DFT results

freestanding (10-10)-oriented film of wurtzite GaN (P63mc, 6 cation layers thick), 2×1 cell, with 2 HCl taken up on each face per 33 Å² cell by r2SCAN+rVV10 (remark: not checked against measurements) -> in-plane surface stress τ in the direction of the 6.37 Å cell vector (positive in tension) -1.97 N/m, transverse surface stress (90° to the 6.37 Å cell axis, tensile > 0) -0.80 N/m, magnitude of the surface shear stress along the 6.37 Å cell edge 0.01 N/m